First-principles data

rhombohedral La2PtPd [No. 166], (11-20) facet, 8.4 Å film / rMS-RPBEl / theoretical band gap: 0.00 eV
tetragonal LaNiGa3 [No. 119], (100) facet, 4.2 Å film / HSE06 / theoretical band gap: 0.00 eV